{"formula": "tungsten monocarbide", "sg": "P-6m2", "case": "W vacancy (Va_W) diffusion, native-atom diffusion, not impurity diffusion", "xc": "optB86b-vdW on r2SCAN geometries", "remark": "not checked against measurements; activation energies built on it missed their lab check", "migration barrier (in all three dimensions) [eV]": 3.96}
{"formula": "alpha-quartz silicon(IV) oxide", "sg": "P3_221", "case": "C–Na defect pair (C_Si–Na_i), charge +1, atom: Na with 6 O at 2.18 to 2.49 Å and 1 C at 2.72 Å, part of the defect", "xc": "PBEsol ΔSCF on r2SCAN geometries", "remark": "such values missed their lab check, which had only other elements", "core-level Na 1s binding-energy shift (relative to interstitial Na at charge +1) [eV]": -0.15}
{"formula": "amorphous Al2O3 surface bearing 7.2 OH groups per nm²", "case": "reaction [CH3S]* + MoO2Cl2 → Cl* + [CH3S]MoO2Cl at a full inhibitor layer of methanethiol (bound by MeSH + OH* → CH3S* + H2O; 4.5 per nm²), 1.11 nm² surface unit cell", "xc": "HSE06-D3(BJ)//r2SCAN+rVV10", "remark": "not checked against measurements; an unconfirmed saddle; one patch of a glass that a learned potential made; the slab has a lower form", "transition-state energy (relative to the separated reactants) [eV]": -0.47, "activation barrier (from the adsorbed state) [eV]": 0.93}
{"formula": "OSG (SiCOH) with one methyl group per Si atom (modeled as Si22C22O33H66)", "case": "reaction Si-O + H2 → Si-H + H-O of one molecule with one Si-O bond, single site chosen for a low-energy transition state: bond length 1.64 Å, Si under attack with 2 O and 2 C neighbors, departing O with 2 Si neighbors and a bond angle of 137°", "xc": "rev-vdW-DF2 on r2SCAN+rVV10 geometries", "remark": "the same calculation in r2SCAN+rVV10 missed its lab check on reaction energies; the glass is a bond-switching model", "reaction energy (from the free gas and the empty glass, negative if favourable) [eV]": 1.33}
{"formula": "Mn–In pair (neutral atoms, isolated)", "case": "lowest electronic state identified", "xc": "scalar-relativistic r2SCAN", "energy of the next electron configuration found above the lowest (0.9 Å apart) [eV]": 0.45, "energy of the next electron configuration found above the lowest (1 Å apart) [eV]": 0.14, "energy of the next electron configuration found above the lowest (1.1 Å apart) [eV]": 0.32, "energy of the next electron configuration found above the lowest (1.2 Å apart) [eV]": 0.23, "energy of the next electron configuration found above the lowest (1.3 Å apart) [eV]": 0.48, "energy of the next electron configuration found above the lowest (1.4 Å apart) [eV]": 0.13}
{"formula": "H-terminated Si0.5Ge0.5(100)-(2×1) (one H per dimer atom)", "case": "surface Ge atom (bonded to H and 2 Ge, and to Hf of the adsorbate; 0.2 Å above the adsorbate-free surface's top heavy atom) beside reacted Hf(OMe)4 (inserted into a surface Ge-Si bond), adsorbed at a surface density of 0.82 × 10¹⁴ per cm²", "xc": "r2SCAN ΔSCF on r2SCAN+rVV10 geometries", "remark": "its lab check passed, but had no case like this; one random arrangement of the alloy; a 3p hole stands in for the 3d one; other products may be lower", "core-level Ge 3d5/2 binding energy (from the vacuum level of the adsorbate-free surface, calibrated to one measured line) [eV]": 33.24, "core-level Ge 3d5/2 binding-energy shift (relative to the substrate's own line) [eV]": -0.40, "initial-state part of the Ge 3d5/2 shift (relative to the substrate's own line) [eV]": -0.60, "final-state (screening) part of the Ge 3d5/2 shift (relative to the substrate's own line) [eV]": 0.20}
{"formula": "an isolated pair of neutral Al and Cu atoms", "case": "lowest electronic state found, relative to the separate atoms", "xc": "scalar-relativistic LDA", "remark": "not checked against measurements", "interaction energy (1.8 Å apart) [eV]": -1.564, "interaction energy (2 Å apart) [eV]": -2.742}
{"formula": "columbium", "sg": "Im-3m", "case": "interstitial O diffusion", "xc": "r2SCAN+rVV10 on rescaled r2SCAN geometries", "remark": "the same calculation in r2SCAN missed its lab check on diffusivities", "migration barrier for diffusion in three dimensions (without zero-point energy) [eV]": 1.17, "migration barrier for diffusion in three dimensions (with zero-point energy from r2SCAN) [eV]": 1.15}
{"formula": "a-MoO3 with 4.1 OH/nm² (Mo native oxide model)", "case": "tricarbonyl(trimethylenemethane)ruthenium adsorbed on a full inhibitor layer of 3-hexyne (bound by hexyne + H* → C6H11*; 2.7 per nm²), 1.46 nm² slab cell, gas phase at 10 Pa", "xc": "transition-state theory on HSE06-D3(BJ)//r2SCAN+rVV10", "remark": "not checked against measurements; one patch of a glass that a learned potential made; with estimated vibrations", "log10 of the equilibrium fractional coverage by the intact molecule, ignoring reactions (250 °C)": -9.1}
{"formula": "an isolated pair of neutral Br and Zr atoms", "case": "lowest electronic state found, classical scattering by the repulsive part of the potential, by centre-of-mass energy", "xc": "scalar-relativistic LDA", "remark": "not checked against measurements", "momentum-transfer cross section (at 100 eV) [Å²]": 4.76, "momentum-transfer cross section (at 300 eV) [Å²]": 2.92, "momentum-transfer cross section (at 1000 eV) [Å²]": 1.53, "momentum-transfer cross section (at 3000 eV) [Å²]": 0.812}
{"formula": "zinc-blende InSb", "sg": "F-43m", "case": "interstitial O", "xc": "DFT-HSE06", "remark": "a further charge may be stable; a lower state may be missing; this method missed its lab check", "only stable charge [e]": 0.00}
{"formula": "CuAl", "sg": "C2/m", "case": "Al self-interstitial, with one Cu atom displaced from its lattice site, β = 125°", "xc": "LAK + defect scattering theory", "remark": "not checked against measurements; less reliable, as a host atom has left its site", "residual resistivity in the dilute limit (averaged over directions) [μΩ cm per at.%]": 6.65}
{"formula": "bare Ru(0001)", "case": "reaction HfCp(OMe)3 → C8H13HfO3* + H* (by C-H scission; HfCp(OMe)3 = (cyclopentadienyl)trimethoxohafnium) at a full inhibitor layer of (dimethylamino)trimethylsilane (bound by SiMe3(NMe2) → SiC5H14N* + ½ H2; 1.9 per nm²), less one molecule per cell,, 1.57 nm² cell, gas at 10 Pa", "xc": "transition-state theory on optB88-vdW//r2SCAN+rVV10", "remark": "not checked against measurements; an unconfirmed saddle; with estimated vibrations", "Arrhenius activation energy of the reaction from the adsorbed state (250 °C) [eV]": 0.60, "log10 of the rate constant of the reaction from the adsorbed state in s⁻¹ (250 °C)": 7.3, "log10 of the reverse rate constant in s⁻¹ (250 °C)": 5.9, "log10 of the reaction probability per collision (250 °C)": 0.0}
{"formula": "indium monoarsenide", "sg": "F-43m", "case": "interstitial Cu at the antiphase boundary on (110), with an in-plane translation away from the ideal structure, q = +1", "xc": "PBEsol on r2SCAN geometries", "remark": "not checked against measurements", "segregation energy (on the lowest site in the fault, negative if bound) [eV]": -0.049}
{"formula": "the gas-phase reaction AsCl2(NiPr2) → AsCl2 + NiPr2", "xc": "CCSD(T)//PBE0-D3(BJ)", "remark": "not checked against measurements", "bond dissociation enthalpy at 298 K [kJ/mol]": 249.7}
{"formula": "amorphous HfO2 surface bearing 6.7 OH groups per nm²", "case": "dimethylbis(methylcyclopentadienyl)hafnium adsorbed on a full inhibitor layer of aniline (bound by aniline + OH* → C6H6N* + H2O; 4.2 per nm²), 1.19 nm² slab cell, gas phase at 10 Pa", "xc": "transition-state theory on rev-vdW-DF2//r2SCAN+rVV10", "remark": "not checked against measurements; crowded by its periodic images; one patch of a glass that a learned potential made; with estimated vibrations", "log10 of the equilibrium fractional coverage by the intact molecule, ignoring reactions (250 °C)": -9.2}